{"compound": "Ca2HfZrO6", "space_group": "P21/c", "system": "(001) surface, against: GaAs", "method": "band alignment (HSE06, as a correction to r2SCAN)", "remark": "from the mean of two faces 1.4 eV apart; about 1.2 eV more on a face of like energy", "HSE06 hole injection barrier from GaAs [eV]": 1.05, "lower of the electron and hole barriers from GaAs (HSE06, most stable facet) [eV]": 1.05}